Calculated properties

## Zr6In2N (space group Fm-3m)
r2SCAN results
ΔHf: -0.6 eV/atom

## Pt6ZnGa5 (space group P-62m)
PBEsol results
crystallographic density Dx: 13.22 g/cm3
signed distance to the hull of all other phases (positive above): 60 meV per atom
total DOS at the Fermi energy: 0.30 per eV per atom